DFT results

compound; space group; method; remark; ΔEf [eV/atom]
ordered ZnTe0.75Se0.25; P-43m, no. 215; GGA-PBEsol; -; -0.45
YZn3Ni2; Cmmm, no. 65; PET-OMat-S (machine-learned potential); -; -0.37
SrPbZnO2ICl; Cm, no. 8; GGA-PBEsol; -; -1.70
In2SbTe; P4/mmm, no. 123; PET-OMAD-S (machine-learned potential); -; -0.16
Au3PSSe3; Cm, no. 8; LDA; -; 0.05
PNSe; P32, no. 145; r²SCAN+D4; -; -0.03
In5Al2Sb3As4; R3m, no. 160; PET-OMAD-S (machine-learned potential); -; -0.15
BaCa3ZnTe5; Cm, no. 8; HSE; doubtful: it includes the strain energy of another functional's geometry; -1.50
TiAl2Si; Cmcm, no. 63; AM05; -; -0.33
MgY2O4; Cmcm, no. 63; r²SCAN; -; -3.36
Ta2TiC3; Immm, no. 71; GGA-PBEsol; -; -0.82
Cu2ZnO4; I41/amd, no. 141; r²SCAN; -; -0.89